formula, symmetry, system, functional, remark, result
Ca2AgGa3Ge4, P-4m2, "Cu-for-Ag substitution (Cu(Ag)), doped with 25% copper", r2SCAN, -, density of states N(E) averaged over approximately E_F ± 0.4 eV 0.268 states/eV per atom
L12 TiIr3, -, "W-for-Ir substitution (W(Ir)), 1 out of 24", HSE06, -, density of states N(E) averaged over approximately E_F ± 0.4 eV 0.456 states/eV per atom
Au4In2SnSb, I4/mmm, "Ga-for-Sn substitution (Ga(Sn)), 1 out of 4", HSE12, doubtful, density of states N(E) averaged over approximately E_F ± 0.4 eV 0.308 states/eV per atom
Heusler ScPd2In, Fm-3m, "Ni-for-Pd substitution (Ni(Pd)), 1 out of 16", optPBE-vdW, -, density of states N(E) averaged over approximately E_F ± 0.4 eV 0.565 states/eV per atom
A15 Mo3Si, -, "In-for-Si substitution (In(Si)), doped with 25% indium", HSE06, -, density of states N(E) averaged over approximately E_F ± 0.4 eV 0.388 states/eV per atom
YZr2Zn, P4mm, "neutral Zr vacancy defect (Vac(Zr)) (next to 1 Y, 4 Zn and 8 Zr), calculated in a cell of 32 atoms", LDA, -, density of states N(E) averaged over approximately E_F ± 0.4 eV 1.075 states/eV per atom
GeSi4C4Sn, Cm, "Bi-for-Ge substitution (Bi(Ge)), 1 out of 5", r2SCAN, -, density of states N(E) averaged over approximately E_F ± 0.4 eV 0.123 states/eV per atom
Ca2Pt3ZnSi4, P-4m2, -, r2SCAN+SOC, -, density of states N(E) averaged over approximately E_F ± 0.4 eV 0.361 states/eV per atom
LaMn4Al8, I4/mmm, "neutral La self-interstitial (La(i)), calculated in a cell of 26 atoms", r2SCAN, not the ground state; doubtful, density of states N(E) averaged over approximately E_F ± 0.4 eV 0.506 states/eV per atom; spin polarization ratio near the Fermi energy -26.16 %; total spin magnetic moment of the cell 21.96 μ_B; largest atomic spin magnetic moment 3.253 μ_B
BaSrGe3, C2/c, "Bi substituting for Ge (site 2 of 3), 1 in 18", r2SCAN+SOC, -, density of states N(E) averaged over approximately E_F ± 0.4 eV 0.385 states/eV per atom
La6Ir2PtNi, R3, "Au substituting for Pt, 1 in 4", MS-B86bl, -, density of states N(E) averaged over approximately E_F ± 0.4 eV 0.786 states/eV per atom
TaMo, P4mm, "neutral N in an interstitial position (N(i)), calculated in a cell of 24 atoms", r2SCAN, -, density of states N(E) averaged over approximately E_F ± 0.4 eV 0.522 states/eV per atom
Ba2Ga3Si, Fmmm, "In-for-Si substitution (In(Si)), 1 out of 4", HISS, -, density of states N(E) averaged over approximately E_F ± 0.4 eV 0.353 states/eV per atom
Nb3Ir, Pm-3n, "Pb-for-Nb substitution (Pb(Nb)), 1 out of 24", PBEsol, -, density of states N(E) averaged over approximately E_F ± 0.4 eV 0.740 states/eV per atom
SrMg2Ir4Si4, I-42m, "Ge substituting for Si, 1 in 12", r2SCAN, -, density of states N(E) averaged over approximately E_F ± 0.4 eV 0.365 states/eV per atom
Y3Al4Ge2, P31m, "neutral antisite Al on the Ge sublattice (Al(Ge)), calculated in a cell of 27 atoms", HISS, "doubtful: the average over energy may be far from the value at the Fermi level itself, and can even change the other way", density of states N(E) averaged over approximately E_F ± 0.4 eV 0.322 states/eV per atom